Calculated properties

Calculations on an H atom (neighbours Zn at 1.64 Å (which has 3 O), Ga at 1.77 Å (4 O); nearest O at 2.46 and 2.48 Å) at interstitial H (charge -1; as H on metal; nearest metals Zn at 1.6 Å, Ga at 1.8 Å, Zn at 2.4 Å, Ga at 3.0 Å and Zn at 3.1 Å) in a-Ga-Zn-O (cation ratio Ga:Zn = 1:1) with HSE06 on r2SCAN geometries (remark: such values missed their lab check, which had only other elements; a learned potential made the glass; usually not the lowest form at this charge) yield a ²H QCC (C_Q) of 0.056 MHz and an EFG asymmetry parameter η of 0.51.
With HSE06 on r2SCAN geometries, we obtain for an H atom (neighbours In at 1.98 Å (which has 4 O), In at 2.01 Å (5 O); nearest O at 2.68 and 2.70 Å) at an O vacancy holding one H (charge +1; as H on metal; the missing O was bonded to 2 In, 1 Ga and 1 Zn; nearest metals In at 2.0 Å, In at 2.1 Å, Ga at 2.7 Å, Zn at 2.9 Å and Zn at 3.0 Å) in amorphous InGaZnO_x (In/Ga/Zn molar ratio 3/2/1) (remark: such values missed their lab check, which had only other elements; a learned potential made the glass) a ²H QCC (C_Q) of 0.040 MHz and an EFG asymmetry parameter η of 0.32.